According to PBE0-D3(BJ)//ωB97X-D3(BJ), gaseous ReO2⁻ (triplet, anion of: rhenium dioxide) (remark: the singlet is spin-contaminated, so the true gap is probably about twice this) has an electronic energy of the singlet relative to the triplet of 0.27 eV.
At the r²SCAN-D4//ωB97X-D3(BJ) level, gaseous ZrCp⁻ (triplet, anion of: (cyclopentadienyl)zirconium) (remark: the singlet is spin-contaminated, so the true gap is probably about twice this) shows an electronic energy of the singlet relative to the triplet of 0.28 eV.
At the PBE0-D3(BJ)//ωB97X-D3(BJ) level, gaseous In(OH2)⁻ (triplet, in loosely held pieces, anion of: aquaindium) (remark: the singlet is spin-contaminated, so the true gap is probably about twice this) shows an electronic energy of the singlet relative to the triplet of 0.15 eV.
According to PBE0-D3(BJ)//ωB97X-D3(BJ), gaseous Fe(C4H6)(CO)2 (name: (butadiene)dicarbonyliron) (remark: a ground state's spin is unsure) has an electronic energy of the singlet relative to the triplet of 0.18 eV.